DFT results

Q: What does r²SCAN give for oxygen vacancy near the HfSiO$_{4}$/Si(001) interface (in amorphous HfSiO$_{4}$, 4.0 Å from interface 1 (HfSiO$_{4}$ on the top Si(001) surface), site bonded to 2 Hf and 1 Si) (remark: one site in one model; the same calculation in HSE06 missed its lab check)?
A: The E(+1/0) − E$_{V}$, with E$_{V}$ of Si is 0.64 eV.

Q: What does HISS give for an O vacancy with added 2 H near the interface of SiO2 on Si(001) (model 3) (1.8 Å into the amorphous SiO2 from interface 1) (remark: one site in one model; a metastable level in HSE06; the passivant doesn't stay bonded at the defect; the same calculation in HSE06 missed its lab check)?
A: The E(+2/+1) − E$_{V}$, with E$_{V}$ of Si is 0.79 eV.